Calculated properties

| compound | space group | theory | electron effective mass [m_0] |
|---|---|---|---|
| Cd5ZnSe3Te3 | Cm | PBEsol | 0.05 |
| SnBiSbTe4 | C2/m | r²SCAN+rVV10 | 0.16 |